When Ba2Au3GaAl4 (P-4m2, no. 115) is calculated with r2SCAN meta-GGA, the imaginary dielectric function ε2 (interband only) at 3 eV is 9.5 and the imaginary dielectric function ε2 (interband only) at 5 eV is 6.0. When MgHfZn3 (Cmcm, no. 63) is calculated with r2SCAN meta-GGA, the Hf 5d orbital occupancy per atom is 3.8, the occupied Hf 5d band centre relative to EF is -2.08 eV, the Zn 3d orbital occupancy per atom is 9.9 and the occupied Zn 3d band centre relative to EF is -7.53 eV. We ran r2SCAN meta-GGA on RbKSb2O4 (C2, no. 5) and found that its theoretical direct band gap with SOC is 2.45 eV. We ran r2SCAN shifted to the HSE06 gap on CaGeS2 (Pmn21) and found that its refractive index na at 589 nm is 3.89, its nb(589 nm) is 3.12 and its nc(589 nm) is 3.11. When Cs4ZnSb2 (R-3m) is calculated with r2SCAN+rVV10 shifted to the HSE06 gap, the long-wavelength refractive index is 2.33, the optical permittivity ε_opt is 5.43, the refractive index at 589 nm is 2.95, the Δn(λ → ∞) is 0.419, the double refraction for 589 nm light is 0.880 and the direct optical absorption onset E_onset at 1 μm⁻¹ is 2.09 eV. We ran r2SCAN+rVV10 on CsDyZnSe3 (Cmcm) (remark: 4f levels left out) and found that its bandgap pressure coefficient αP is -71.8 meV/GPa, its theoretical change in band gap per unit volumetric strain is 2.02 eV, its theoretical rate of change of the minimum vertical gap with the natural logarithm of volume is 0.27 eV and its bulk modulus B is 28.2 GPa. We ran r2SCAN meta-GGA on ScTi3 (Pmm2, no. 25) and found that its density of states at the Fermi level is 0.70 per eV per atom. We ran r2SCAN meta-GGA on Sc2Cu2Ga3 (Cmcm) and found that its average QTAIM charge of Sc is 1.55 e, its average QTAIM charge of Cu is -0.47 e and its average QTAIM charge of Ga is -0.72 e. When HgPu2Br6 (C2/m) is calculated with r2SCAN+rVV10, the size of the spin moment per plutonium atom with spin-orbit interaction included is 4.64 μ_B. We ran r2SCAN meta-GGA on Ag6AlSn (P4/mmm, no. 123) and found that its CIELAB lightness L* is 91, its CIELAB a* is 1, its b* coordinate in CIELAB colour space is 15 and its CIE 1976 a,b chroma is 15. We ran r2SCAN+rVV10 on TeSe (Cmcm, no. 63) and found that its average Bader volume per Te atom is 28.0 Å3 and its average Bader volume per Se atom is 25.6 Å3. We ran r2SCAN+U on MgCo2SbO6 (R3, no. 146) and found that its saturation magnetization is 0.34 T.